La2ScAlO6 [P4/mmm]
functional: MACE-MPA-0 (machine-learned potential)
remark: without LO-TO splitting
maximum zone-center phonon frequency (no LO-TO splitting): 727 cm^-1

GaAlNSb [R3m]
functional: MACE-MPA-0 (machine-learned potential)
remark: doubtful: it relaxed to a cell whose proportions differ from the given one's by over 8%
single-crystal elastic constant C44: 12.27 GPa

Mo [I4/mmm]
functional: MACE-MPA-0 (machine-learned potential)
highest Gamma-point phonon wavenumber of the calculated cell: 203.0 cm^-1

Na2Sb4O11 [R-3c], -1% biaxial strain in the (10-10) plane
functional: r2SCAN
E(ε) − E(0): 2.115 meV atom⁻¹
mean in-plane stress (negative in compression): -2.710 GPa